Simulation summary

According to SevenNet-l3i5 (machine-learned potential), Ba$_{2}$O$_{6}$RuTa (P4/mmm, No. 123) has a lowest optical phonon at the zone centre (negative if imaginary) of 87.04 cm⁻¹.
According to PBEsol, Pb5Cl2Br8 (P4/n) has a lowest optical phonon at the zone centre (negative if imaginary) of 18.09 cm⁻¹, a mean electronic relative permittivity of 6.266 and a long-wavelength refractive index (mean over directions) of 2.503.